Compound	Case	Functional	Remark	Result
symmetrically dimerized bare diamond(100)(2×1) surface	surface C atom (bonded to 3 C, and to C of the adsorbate; 0.1 Å above the adsorbate-free surface's top heavy atom) beside reacted SiMe3Cl (split into C2H6ClSi (on C) and CH3 (on C)), adsorbate coverage of 0.99 per nm²	HSE06 ΔSCF on r2SCAN+rVV10 geometries	its lab check passed, but had no case like this; other products may be lower	C 1s core ionization energy (relative to the vacuum level of the surface with no adsorbate, calibrated using one experimental peak) 290.75 eV; carbon 1s core-electron binding energy shift (ΔCEBE) from the same level in the substrate -0.25 eV
clean (0001) surface of titanium	C atom (in C4H10NSi; bonded to 2 H and Si, and to 2 Ti of the surface) of reacted SiMe2(NMe2)2 (split into C4H10NSi (on Ti), 2 × H (on Ti) and C2H6N (on Ti)), adsorbate coverage of 0.84 per nm²	PBEsol ΔSCF on r2SCAN+rVV10 geometries	its lab check passed, but had no case like this; other products may be lower	C 1s binding energy (referenced to the Fermi level, calibrated to one measured line) 283.86 eV
AlN(0001), with OH on three in four of the top Al atoms and H2O on the rest	C atom (in C2H8N, which has no bond to the surface; bonded to 3 H and N; one of 2 alike) of reacted HNMe2 (turned into C2H8N (with H from the slab, with no bond to the surface)), coverage 1.00 per nm²	PBEsol ΔSCF on r2SCAN+rVV10 geometries	its lab check passed, but had no case like this; the slab has an unscreened polarization field; the surface is metastable, as it has a lower form; the slab's own field lowers the top's lines by roughly 0.55 eV against the substrate's; other products may be lower	C 1s core ionization energy (relative to the vacuum level of the surface with no adsorbate, calibrated using one experimental peak) 291.60 eV
SiO2(101) (α-cristobalite, single SiOH: 4.9 nm⁻²)	C atom (in C10H15Sr; bonded to 3 H and C; one of 5 alike) of reacted Sr(C5Me5)2 (split into C10H15Sr (on O) and C10H16 (with H from the slab, with no bond to the surface)), adsorbate coverage of 0.61 per nm²	HSE06 ΔSCF on r2SCAN+rVV10 geometries	its lab check passed, but had no case like this; other products may be lower	C 1s core ionization energy (relative to the vacuum level of the surface with no adsorbate, calibrated using one experimental peak) 289.73 eV
clean (110) surface of molybdenum	C atom (bonded to 2 H, C and Si) of intact adsorbed Si(nPr)(OMe)3, adsorbate coverage of 0.65 per nm²	PBEsol ΔSCF on r2SCAN+rVV10 geometries	its lab check passed, but had no case like this; at best metastable, as a reacted form is lower; the hole is probably overscreened in this small cell; a charge-transfer final state, so the main line may lie higher	C 1s binding energy (referenced to the Fermi level, calibrated to one measured line) 285.92 eV
bare anatase-phase TiO2 (101) substrate	C atom (bonded to O and Co; one of 2 alike) of intact adsorbed CoCp(CO)2, adsorbate coverage of 0.86 per nm²	HSE06 ΔSCF on r2SCAN+rVV10 geometries	its lab check passed, but had no case like this; less sure, as electrons probably drifted into a level that the hole pulls down	C 1s core ionization energy (relative to the vacuum level of the surface with no adsorbate, calibrated using one experimental peak) 293.13 eV
non-crystalline HfO2 carrying 6.7 OH per nm² of surface	C atom (bonded to 3 H and N; one of 8 alike) of intact adsorbed Mo(NMe2)4, adsorbate coverage of 0.84 per nm²	r2SCAN ΔSCF on r2SCAN+rVV10 geometries	its lab check passed, but had no case like this; one small patch, and a learned potential made the glass; a lower magnetic state wasn't used; at best metastable, as a reacted form is lower	C 1s core ionization energy (relative to the vacuum level of the surface with no adsorbate, calibrated using one experimental peak) 289.96 eV
pristine (0001) facet of β-phase Si3N4	C atom (in C10H29N5Ta; bonded to 3 H and N; C-N 1.51 Å; one of 2 alike) of reacted Ta(NMe2)5 (split into C8H23N4Ta (on N and Si), H (on N) and C2H6N (on Si)), adsorbate coverage of 0.67 per nm²	r2SCAN ΔSCF on r2SCAN+rVV10 geometries	its lab check passed, but had no case like this; the surface is metastable, as it has a lower form; other products may be lower	C 1s core ionization energy (relative to the vacuum level of the surface with no adsorbate, calibrated using one experimental peak) 290.37 eV
bare Cu(111)	C atom (in CO; bonded to O, and to 3 Cu of the surface) of the adsorbed product of the step W(CO)6 → W(CO)5* + CO*, coverage 1.14 per nm²	RPBE ΔSCF on r2SCAN+rVV10 geometries	its lab check passed, but had no case like this; the product may have lower forms	C 1s binding energy (referenced to the Fermi level, calibrated to one measured line) 285.51 eV
clean (111) surface of rhodium	C atom (in a molecule with no bond to the surface; bonded to 3 H and C; one of 3 alike) of intact adsorbed GaEt3, adsorbate coverage of 1.01 per nm²	r2SCAN ΔSCF on r2SCAN+rVV10 geometries	its lab check passed, but had no case like this; at best metastable, as a reacted form is lower; a charge-transfer final state, so the main line may lie higher	C 1s binding energy (referenced to the Fermi level, calibrated to one measured line) 284.42 eV
clean (110) surface of tungsten	C atom (in C2H6N; bonded to 3 H and N; one of 2 alike) of the adsorbed product of the step Ta(NMe2)5 → Ta(NMe2)4* + NMe2*, adsorbate coverage of 0.88 per nm²	r2SCAN ΔSCF on r2SCAN+rVV10 geometries	its lab check passed, but had no case like this; the product may have lower forms	C 1s binding energy (referenced to the Fermi level, calibrated to one measured line) 285.57 eV
C-type (bixbyite) In2O3(111) without adsorbates	C atom (bonded to 3 H and N; one of 4 alike) of intact adsorbed SiMe2(NMe2)2, adsorbate coverage of 0.56 per nm²	PBEsol ΔSCF on r2SCAN+rVV10 geometries	its lab check passed, but had no case like this	C 1s core ionization energy (relative to the vacuum level of the surface with no adsorbate, calibrated using one experimental peak) 291.43 eV
bare Ge(100), with buckled dimers (p(2×2))	C atom (bonded to H, 2 C and Hf; one of 5 alike) of intact adsorbed HfCp(NMe2)3, coverage 0.78 per nm²	PBEsol ΔSCF on r2SCAN+rVV10 geometries	its lab check passed, but had no case like this; partly dissociated, with a bond stretched by over 18%; less sure, as electrons probably drifted into a level that the hole pulls down	C 1s core ionization energy (relative to the vacuum level of the surface with no adsorbate, calibrated using one experimental peak) 290.11 eV
clean Si(111)-(2×2) adatom–rest-atom surface	C atom (bonded to 2 C and N) of intact adsorbed aniline, adsorbate coverage of 0.65 per nm²	r2SCAN ΔSCF on r2SCAN+rVV10 geometries	the real surface's full reconstruction is left out	C 1s core ionization energy (relative to the vacuum level of the surface with no adsorbate, calibrated using one experimental peak) 290.10 eV
bare β-Ga2O3(010)	C atom (in C4H10Al; bonded to 3 H and C; 2.2 Å above the adsorbate-free surface's top heavy atom) of reacted AlEt3 (split into C4H10Al (on Ga and O) and C2H5 (on Ga)), coverage 0.73 per nm²	r2SCAN ΔSCF on r2SCAN+rVV10 geometries	its lab check passed, but had no case like this; the surface is metastable, as it has a lower form; other products may be lower	C 1s core ionization energy (relative to the vacuum level of the surface with no adsorbate, calibrated using one experimental peak) 290.75 eV
ZrO2(-111) (monoclinic, clean surface)	C atom (in CF; bonded to F, and to O and Zr of the surface) of reacted CF2 (split into CF (on O and Zr) and F (on Zr)), adsorbate coverage of 0.75 per nm²	HSE06 ΔSCF on r2SCAN+rVV10 geometries	its lab check passed, but had no case like this; other products may be lower; less sure, as electrons probably drifted into a level that the hole pulls down	C 1s core ionization energy (relative to the vacuum level of the surface with no adsorbate, calibrated using one experimental peak) 293.82 eV
clean GaAs(110) surface	C atom (bonded to H, 2 C and Zr; one of 5 alike) of intact adsorbed ZrCp(NMe2)3, adsorbate coverage of 0.74 per nm²	r2SCAN ΔSCF on r2SCAN+rVV10 geometries	its lab check passed, but had no case like this	C 1s core ionization energy (relative to the vacuum level of the surface with no adsorbate, calibrated using one experimental peak) 289.70 eV
clean RuAl(110) surface	C atom (bonded to H, 2 C and Co; one of 4 alike) of intact adsorbed CoCp2, adsorbate coverage of 1.00 per nm²	PBEsol ΔSCF on r2SCAN+rVV10 geometries	its lab check passed, but had no case like this; partly dissociated, with a bond stretched by over 18%; may be in another magnetic state; at best metastable, as a reacted form is lower	C 1s binding energy (referenced to the Fermi level, calibrated to one measured line) 284.05 eV
hydroxylated wurtzite ZnO(0001), with 5.6 bridging OH per nm²	C atom (in C2H7GaNO; bonded to 3 H and N; one of 2 alike) of the adsorbed product of the step O-Ga(NMe2)2* + H2O → O-Ga(NMe2)(OH)* + HNMe2 (earlier: Ga(NMe2)3 monomer binds at O-H and loses NMe2 as HNMe2), coverage 0.92 per nm²	PBEsol ΔSCF on r2SCAN+rVV10 geometries	its lab check passed, but had no case like this; the slab has an unscreened polarization field; the slab's own field lowers the top's lines by roughly 0.2 eV against the substrate's; the product may have lower forms	C 1s core ionization energy (relative to the vacuum level of the surface with no adsorbate, calibrated using one experimental peak) 288.77 eV
bare α-Al2O3(0001)	C atom (bonded to 3 H and C; one of 2 alike) of intact adsorbed HNEt2, coverage 0.73 per nm²	r2SCAN ΔSCF on r2SCAN+rVV10 geometries	-	C 1s core ionization energy (relative to the vacuum level of the surface with no adsorbate, calibrated using one experimental peak) 290.22 eV
Ir(111), with a quarter layer of O in fcc hollows (2×2)	C atom (bonded to O and Co, and to Ir of the surface; one of 2 alike) of intact adsorbed dicobalt hexacarbonyl tert-butylacetylene, coverage 0.98 per nm²	r2SCAN ΔSCF on r2SCAN+rVV10 geometries	its lab check passed, but had no case like this; at best metastable, as a reacted form is lower	C 1s binding energy (referenced to the Fermi level, calibrated to one measured line) 285.69 eV
(2×2)-O_hcp/Ru(0001) at θ_O = 0.25	C atom (bonded to 3 H and N; C-N 1.46 Å) of intact adsorbed SiH2(NMe2)2, adsorbate coverage of 0.99 per nm²	PBEsol ΔSCF on r2SCAN+rVV10 geometries	its lab check passed, but had no case like this; at best metastable, as a reacted form is lower; a bond of the surface opens	C 1s binding energy (referenced to the Fermi level, calibrated to one measured line) 285.05 eV
clean GaN(10-10) surface	C atom (in C6H16NSi; bonded to 3 H and C; C-C 1.54 Å; one of 3 alike) of reacted SiH3(NiPr2) (split into C6H16NSi (on Ga and N) and H (on Ga)), adsorbate coverage of 1.01 per nm²	r2SCAN ΔSCF on r2SCAN+rVV10 geometries	its lab check passed, but had no case like this; other products may be lower	C 1s core ionization energy (relative to the vacuum level of the surface with no adsorbate, calibrated using one experimental peak) 290.49 eV
hydroxylated hexagonal La2O3(0001) (10.0 OH/nm²)	C atom (in CH3AlCl; bonded to 3 H and Al) of the adsorbed product of the step O-H* + AlMe2Cl → O-AlMeCl* + CH4, adsorbate coverage of 0.83 per nm²	r2SCAN ΔSCF on r2SCAN+rVV10 geometries	its lab check passed, but had no case like this; one of several forms of this termination; the surface is metastable, as it has a lower form; the product may have lower forms; a little less sure, as it converged slowly	C 1s core ionization energy (relative to the vacuum level of the surface with no adsorbate, calibrated using one experimental peak) 287.54 eV